A neutral N-on-Ge antisite in ordered Ge1.5Si1.5N4 in P-6, No. 174 (simulation box of 28 atoms) was studied in PBE, where its calculated largest gap near EF equals 0.328 eV and its calculated HOMO-LUMO energy gap ΔEHL equals 0.328 eV. A neutral Te vacancy (next to 1 Cd and 3 Hg) in ordered Cd0.5Hg0.5Te in P3m1, No. 156 (simulation box of 36 atoms) was studied in r2SCAN+D4, where its calculated largest gap near EF equals 0.445 eV and its calculated HOMO-LUMO energy gap ΔEHL equals 0.445 eV.